crystal & symmetry & case & method & electron affinity (EA) [eV] & measured \\
\hline
(11$\bar{2}$0)-oriented SnMgCS surface & #160 & 3.8 Å thick layer & r2SCAN meta-GGA & 4.24 & - \\
Ga3Al2As5 & Imm2 & (100) surface, 8.1 Å film & RPBE & 3.85 & - \\
Ag$_{2}$ReCl$_{6}$ & #148 & 2D sheet, 1L & r2SCAN meta-GGA & 5.27 & - \\
(100)-oriented carborundum surface & #12 & 10.0 Å thick layer & DFT (PBEsol) & 3.61 & SiC (6H, P63mc): electron affinity = 3.45 eV \\
CdCl2 & R-3m & sheet, 2 layers & PBEsol+D3(BJ) & 4.27 & - \\
bromellite (beryllia) & - & (11$\bar{2}$0) slab, 10.8 Å thick layer & DFT (PBE) & 0.30 & BeO (P63mc): electron affinity = 1.5 eV \\
SrZn2N2 & P-3m1 & (11-20) surface, 3.6 Å film & DFT (PBE) & 2.67 & - \\
Ba2LaSbO6 & C2/m & (010) surface, 9.1 Å film & PBE+D3(BJ) & 2.63 & - \\